Calculated properties

* Al2GeTe4 (I-4): r²SCAN (remark: signs depend on the cell's orientation) NLO coefficient d14 -4.29 pm/V
* Ge3Si13 (P1): r²SCAN (remark: signs depend on the cell's orientation) NLO coefficient d31 0.04 pm/V, NLO coefficient d11 0.02 pm/V